Calculated properties

Na-ordered γ-NaCo2O4 was studied in r²SCAN+U shifted to the HSE06 gap, where its theoretical absorption onset relative to the band gap equals 0.07 eV, its photon energy at which the direct absorption coefficient reaches 10 μm⁻¹ equals 2.86 eV, its direct-transition absorption coefficient α(589 nm) equals 0.00 per μm and its ideal solar conversion efficiency of a 0.5 micron thick PV cell without phonon-assisted absorption equals 14.1 %. Within r²SCAN+U shifted to the HSE06 gap, Pb5Ti5O14 (space group P1) is found to have a theoretical absorption onset relative to the band gap of 0.09 eV, a photon energy at which the direct absorption coefficient reaches 10 μm⁻¹ of 1.96 eV, a direct-transition absorption coefficient α(589 nm) of 13 per μm and an ideal solar conversion efficiency of a 0.5 micron thick PV cell without phonon-assisted absorption of 29.5 %. Tl2BaMoCl8 (space group P2/m) was studied in r²SCAN+U+rVV10 shifted to the HSE06 gap, where its theoretical absorption onset relative to the band gap equals 0.17 eV, its photon energy at which the direct absorption coefficient reaches 10 μm⁻¹ equals 1.58 eV, its direct-transition absorption coefficient α(589 nm) equals 5.8 per μm and its ideal solar conversion efficiency of a 0.5 micron thick PV cell without phonon-assisted absorption equals 27.5 %. Within r²SCAN shifted to the HSE06 gap, KLi2Pu2O7 (space group C2/m) is found to have a theoretical absorption onset relative to the band gap of 0.35 eV, a photon energy at which the direct absorption coefficient reaches 10 μm⁻¹ of 2.29 eV, a direct-transition absorption coefficient α(589 nm) of 0.00 per μm and an ideal solar conversion efficiency of a 0.5 micron thick PV cell without phonon-assisted absorption of 14.0 %. K3Pm2SmTe6 (space group C2/m) was studied in r²SCAN+rVV10 shifted to the HSE06 gap (remark: 4f levels left out), where its theoretical absorption onset relative to the band gap equals 0.83 eV, its photon energy at which the direct absorption coefficient reaches 10 μm⁻¹ equals 2.81 eV, its direct-transition absorption coefficient α(589 nm) equals 0.00 per μm and its ideal solar conversion efficiency of a 0.5 micron thick PV cell without phonon-assisted absorption equals 5.8 %. Within r²SCAN shifted to the HSE06 gap, La2HgOsO8 (space group C2/m) is found to have a theoretical absorption onset relative to the band gap of 0.30 eV, a photon energy at which the direct absorption coefficient reaches 10 μm⁻¹ of 2.45 eV, a direct-transition absorption coefficient α(589 nm) of 0.015 per μm and an ideal solar conversion efficiency of a 0.5 micron thick PV cell without phonon-assisted absorption of 15.8 %. BaLa3Ni2O8 (space group Amm2) was studied in r²SCAN+U shifted to the HSE06 gap, where its theoretical absorption onset relative to the band gap equals 0.03 eV, its photon energy at which the direct absorption coefficient reaches 10 μm⁻¹ equals 1.47 eV, its direct-transition absorption coefficient α(589 nm) equals 28 per μm and its ideal solar conversion efficiency of a 0.5 micron thick PV cell without phonon-assisted absorption equals 31.6 %. Li3Mg5GeSb3 (space group R3m) was studied in r²SCAN shifted to the HSE06 gap, where its theoretical absorption onset relative to the band gap equals 0.57 eV, its photon energy at which the direct absorption coefficient reaches 10 μm⁻¹ equals 2.31 eV, its direct-transition absorption coefficient α(589 nm) equals 5.1 per μm and its ideal solar conversion efficiency of a 0.5 micron thick PV cell without phonon-assisted absorption equals 16.9 %. Rb3CeY3Se8 (space group R-3m) was studied in r²SCAN+rVV10 shifted to the HSE06 gap, where its theoretical absorption onset relative to the band gap equals 0.41 eV, its photon energy at which the direct absorption coefficient reaches 10 μm⁻¹ equals 2.61 eV, its direct-transition absorption coefficient α(589 nm) equals 0.068 per μm and its ideal solar conversion efficiency of a 0.5 micron thick PV cell without phonon-assisted absorption equals 13.5 %. Within r²SCAN+rVV10 shifted to the HSE06 gap, K2Au2ThTe4 (space group C2/m) is found to have a theoretical absorption onset relative to the band gap of 0.60 eV, a photon energy at which the direct absorption coefficient reaches 10 μm⁻¹ of 2.12 eV, a direct-transition absorption coefficient α(589 nm) of 9.3 per μm and an ideal solar conversion efficiency of a 0.5 micron thick PV cell without phonon-assisted absorption of 16.9 %. Within r²SCAN+U shifted to the HSE06 gap, Na2PbUBr8 (space group P2/m) is found to have a theoretical absorption onset relative to the band gap of 0.67 eV, a photon energy at which the direct absorption coefficient reaches 10 μm⁻¹ of 3.67 eV, a direct-transition absorption coefficient α(589 nm) of 0.00 per μm and an ideal solar conversion efficiency of a 0.5 micron thick PV cell without phonon-assisted absorption of 6.5 %. Within r²SCAN shifted to the HSE06 gap, BaZrMoN4 (space group P2_1/m) is found to have a theoretical absorption onset relative to the band gap of 0.06 eV, a photon energy at which the direct absorption coefficient reaches 10 μm⁻¹ of 3.60 eV, a direct-transition absorption coefficient α(589 nm) of 0.00 per μm and an ideal solar conversion efficiency of a 0.5 micron thick PV cell without phonon-assisted absorption of 7.3 %. Y6Ge3S14 (space group P3) was studied in r²SCAN shifted to the HSE06 gap, where its theoretical absorption onset relative to the band gap equals 0.14 eV, its photon energy at which the direct absorption coefficient reaches 10 μm⁻¹ equals 2.78 eV, its direct-transition absorption coefficient α(589 nm) equals 0.00 per μm and its ideal solar conversion efficiency of a 0.5 micron thick PV cell without phonon-assisted absorption equals 17.4 %. Within r²SCAN+U shifted to the HSE06 gap, BaMo2O3(PO4)(P2O7) (space group Cc) is found to have a theoretical absorption onset relative to the band gap of 0.28 eV, a photon energy at which the direct absorption coefficient reaches 10 μm⁻¹ of 2.14 eV and an ideal solar conversion efficiency of a 0.5 micron thick PV cell without phonon-assisted absorption of 14.7 %. KUO3I (space group P2_1/m) was studied in r²SCAN shifted to the HSE06 gap + SOC, where its theoretical absorption onset relative to the band gap equals 0.00 eV, its photon energy at which the direct absorption coefficient reaches 10 μm⁻¹ equals 2.32 eV, its direct-transition absorption coefficient α(589 nm) equals 0.00 per μm and its ideal solar conversion efficiency of a 0.5 micron thick PV cell without phonon-assisted absorption equals 20.3 %. Within r²SCAN+U+rVV10 shifted to the HSE06 gap, Na2MnAuBr6 (space group P1) is found to have a theoretical absorption onset relative to the band gap of 0.07 eV, a photon energy at which the direct absorption coefficient reaches 10 μm⁻¹ of 0.70 eV, a direct-transition absorption coefficient α(589 nm) of 9.2 per μm and an ideal solar conversion efficiency of a 0.5 micron thick PV cell without phonon-assisted absorption of 19.1 %. Within r²SCAN shifted to the HSE06 gap, LaTiO2N (space group I212121) is found to have a theoretical absorption onset relative to the band gap of 0.03 eV, a photon energy at which the direct absorption coefficient reaches 10 μm⁻¹ of 2.94 eV, a direct-transition absorption coefficient α(589 nm) of 0.00 per μm and an ideal solar conversion efficiency of a 0.5 micron thick PV cell without phonon-assisted absorption of 15.9 %. Within r²SCAN+rVV10 shifted to the HSE06 gap, C13H14CuN2O6 (space group P-1) is found to have a theoretical absorption onset relative to the band gap of 0.00 eV, a photon energy at which the direct absorption coefficient reaches 10 μm⁻¹ of 2.57 eV, a direct-transition absorption coefficient α(589 nm) of 0.00 per μm and an ideal solar conversion efficiency of a 0.5 micron thick PV cell without phonon-assisted absorption of 14.6 %. Within r²SCAN+U+rVV10 shifted to the HSE06 gap, AgCrSnCl6 (space group P312) is found to have a theoretical absorption onset relative to the band gap of 0.28 eV, a photon energy at which the direct absorption coefficient reaches 10 μm⁻¹ of 2.69 eV, a direct-transition absorption coefficient α(589 nm) of 0.00 per μm and an ideal solar conversion efficiency of a 0.5 micron thick PV cell without phonon-assisted absorption of 13.2 %. Within r²SCAN+rVV10 shifted to the HSE06 gap, Rb2Ag2GeSe4 (space group Fddd) is found to have a theoretical absorption onset relative to the band gap of 0.29 eV, a photon energy at which the direct absorption coefficient reaches 10 μm⁻¹ of 2.94 eV, a direct-transition absorption coefficient α(589 nm) of 0.00 per μm and an ideal solar conversion efficiency of a 0.5 micron thick PV cell without phonon-assisted absorption of 10.9 %. Pr2Mn2O3Se2 (space group I4/mmm) was studied in r²SCAN shifted to the HSE06 gap (remark: 4f levels left out), where its theoretical absorption onset relative to the band gap equals 0.63 eV, its photon energy at which the direct absorption coefficient reaches 10 μm⁻¹ equals 3.13 eV, its direct-transition absorption coefficient α(589 nm) equals 0.00 per μm and its ideal solar conversion efficiency of a 0.5 micron thick PV cell without phonon-assisted absorption equals 2.5 %. Within r²SCAN shifted to the HSE06 gap, BaBe2AsP (space group I4mm) is found to have a theoretical absorption onset relative to the band gap of 0.11 eV, a photon energy at which the direct absorption coefficient reaches 10 μm⁻¹ of 2.75 eV, a direct-transition absorption coefficient α(589 nm) of 3.9 per μm and an ideal solar conversion efficiency of a 0.5 micron thick PV cell without phonon-assisted absorption of 20.9 %. ZnSe (space group P4_2/mnm) was studied in r²SCAN shifted to the HSE06 gap, where its theoretical absorption onset relative to the band gap equals 0.04 eV, its photon energy at which the direct absorption coefficient reaches 10 μm⁻¹ equals 3.88 eV, its direct-transition absorption coefficient α(589 nm) equals 0.00 per μm and its ideal solar conversion efficiency of a 0.5 micron thick PV cell without phonon-assisted absorption equals 10.7 %. Within r²SCAN+rVV10 shifted to the HSE06 gap, NaAuNpSe3 (space group Cmcm) is found to have a theoretical absorption onset relative to the band gap of 0.47 eV, a photon energy at which the direct absorption coefficient reaches 10 μm⁻¹ of 1.95 eV, a direct-transition absorption coefficient α(589 nm) of 13 per μm and an ideal solar conversion efficiency of a 0.5 micron thick PV cell without phonon-assisted absorption of 19.8 %. CsRbCuAs (space group P2_1/m) was studied in r²SCAN+rVV10 shifted to the HSE06 gap, where its theoretical absorption onset relative to the band gap equals 0.20 eV, its photon energy at which the direct absorption coefficient reaches 10 μm⁻¹ equals 2.46 eV, its direct-transition absorption coefficient α(589 nm) equals 1.8 per μm and its ideal solar conversion efficiency of a 0.5 micron thick PV cell without phonon-assisted absorption equals 22.4 %. Within r²SCAN+rVV10 shifted to the HSE06 gap, Ra2SbI (space group R-3m) is found to have a theoretical absorption onset relative to the band gap of 0.02 eV, a photon energy at which the direct absorption coefficient reaches 10 μm⁻¹ of 2.21 eV, a direct-transition absorption coefficient α(589 nm) of 8.3 per μm and an ideal solar conversion efficiency of a 0.5 micron thick PV cell without phonon-assisted absorption of 28.5 %. Within r²SCAN+U shifted to the HSE06 gap, BiMn(BO3)2 (space group P-1) is found to have a theoretical absorption onset relative to the band gap of 0.33 eV, a photon energy at which the direct absorption coefficient reaches 10 μm⁻¹ of 3.50 eV, a direct-transition absorption coefficient α(589 nm) of 0.00 per μm and an ideal solar conversion efficiency of a 0.5 micron thick PV cell without phonon-assisted absorption of 7.0 %. Within r²SCAN+rVV10 shifted to the HSE06 gap, Tl3OsCl7 (space group Cm) is found to have a theoretical absorption onset relative to the band gap of 0.11 eV, a photon energy at which the direct absorption coefficient reaches 10 μm⁻¹ of 2.26 eV, a direct-transition absorption coefficient α(589 nm) of 0.60 per μm and an ideal solar conversion efficiency of a 0.5 micron thick PV cell without phonon-assisted absorption of 25.1 %. Within r²SCAN+U shifted to the HSE06 gap, MnV3Sb2(PO4)6 (space group P1) is found to have a theoretical absorption onset relative to the band gap of 0.02 eV, a photon energy at which the direct absorption coefficient reaches 10 μm⁻¹ of 1.77 eV, a direct-transition absorption coefficient α(589 nm) of 0.00 per μm and an ideal solar conversion efficiency of a 0.5 micron thick PV cell without phonon-assisted absorption of 18.0 %. Within r²SCAN shifted to the HSE06 gap, PmTb3N4 (space group P2/c) (remark: 4f levels left out) is found to have a theoretical absorption onset relative to the band gap of 0.20 eV, a photon energy at which the direct absorption coefficient reaches 10 μm⁻¹ of 1.07 eV, a direct-transition absorption coefficient α(589 nm) of 22 per μm and an ideal solar conversion efficiency of a 0.5 micron thick PV cell without phonon-assisted absorption of 21.7 %. Within r²SCAN shifted to the HSE06 gap, NdCuS2 (space group P2_1/c) (remark: 4f levels left out) is found to have a theoretical absorption onset relative to the band gap of 0.07 eV, a photon energy at which the direct absorption coefficient reaches 10 μm⁻¹ of 2.79 eV, a direct-transition absorption coefficient α(589 nm) of 0.75 per μm and an ideal solar conversion efficiency of a 0.5 micron thick PV cell without phonon-assisted absorption of 19.3 %. Within r²SCAN+rVV10 shifted to the HSE06 gap, CsTe4 (space group P2_1/c) is found to have a theoretical absorption onset relative to the band gap of 0.19 eV, a photon energy at which the direct absorption coefficient reaches 10 μm⁻¹ of 1.30 eV, a direct-transition absorption coefficient α(589 nm) of 34 per μm and an ideal solar conversion efficiency of a 0.5 micron thick PV cell without phonon-assisted absorption of 26.6 %.